At the vdW-DF-cx level, Al2SrSe4 in Cccm (remark: doubtful) shows a hole eff. mass (directional harmonic avg.) of 0.684 m₀.
At the DFT-PBEsol level, Zn2SrBaO2S2 in Amm2 (-2.25% biaxial strain parallel to (001)) shows a hole eff. mass (directional harmonic avg.) of 0.624 m₀ and a half-trace of the in-plane stress tensor (compression negative) of -3.240 GPa.
At the DFT (LDA) level, TaYO4 in Cmmm shows a hole eff. mass (directional harmonic avg.) of 2.287 m₀.
According to DFT (r2SCAN), TiSi2O6 in C222 (keeping the Si2GeO6 lattice) has a hole eff. mass (directional harmonic avg.) of 2.013 m₀.